DFT results

Al2CaHfO6 (R32, no. 155) was studied in r2SCAN meta-GGA, where its hole mass (harmonic mean over directions) equals 0.961 m_e. Within DFT (PBE), N2OTi2 (Cmc21, no. 36) (+1% uniaxial strain along [100]) (remark: doubtful) is found to have a hole mass (harmonic mean over directions) of 1.970 m_e.